Calculated properties

Q: What does r2SCAN give for a B_Si substitutional defect at the Σ5 (310)[001] symmetric tilt GB in NiSi2 (fluorite) (Si-site substitution at the site of greatest compression, GB area per solute 0.92 nm²) (remark: not checked against measurements)?
A: The segregation energy relative to a substitutional site in bulk NiSi2 (negative = favorable segregation) is 0.00 eV.

Q: What does r2SCAN give for Ni substituting for Si at the coincidence interface of Si-terminated NiSi2(111) with Si-terminated 3C-SiC(111) (substituting for Si 2.6 Å from the interface plane, one antisite atom per 1.13 nm², matched at 9:13 surface cells, rotated by 13.9°, SiC strained by 2.9% and 2.9%) (remark: not checked against measurements; an idealized interface, with no sites tried inside the SiC)?
A: The segregation energy relative to a substitutional site in bulk NiSi2 (negative = favorable segregation) is 0.48 eV.

Q: What does r2SCAN give for Ni substituting for Si at the metastable form of the coincidence interface of Si-terminated NiSi2(111) with O-terminated α-quartz SiO2(0001) (substituting on the most compressed Si site, one antisite atom per 0.88 nm², matched at 7:4 surface cells, rotated by 19.1°, SiO2 strained by 2.4% and 2.4%) (remark: not checked against measurements; an idealized interface, with no sites tried inside the SiO2; the partner has distorted; the clean interface may be only metastable; the antisite atom relaxes over 1 Å off that site)?
A: The segregation energy relative to a substitutional site in bulk NiSi2 (negative = favorable segregation) is 3.01 eV.

Q: What does r2SCAN give for Si substituting for Ni at the coincidence interface of Si-terminated NiSi2(111) with Ta-terminated WC-type TaN(0001) (substituting on the most open Ni site, one antisite atom per 0.88 nm², matched at 7:12 surface cells, rotated by 10.9°, TaN strained by -1% and -1%) (remark: not checked against measurements; an idealized interface, with no sites tried inside the TaN)?
A: The segregation energy relative to a substitutional site in bulk NiSi2 (negative = favorable segregation) is -1.01 eV.

Q: What does r2SCAN give for Cl substituting for Ni at the metastable form of the coincidence interface of Si-terminated NiSi2(111) with N-terminated TiN(111) (solute at the most open of the Ni sites, 0.88 nm² of interface per solute, matching 7:12 surface unit cells, rotated 10.9°, TiN at -2.8% and -2.8% strain) (remark: not checked against measurements; an idealized interface, with no sites tried inside the TiN; the clean interface may be only metastable; the solute relaxes over 1 Å off that site)?
A: The segregation energy relative to a substitutional site in bulk NiSi2 (negative = favorable segregation) is -4.30 eV.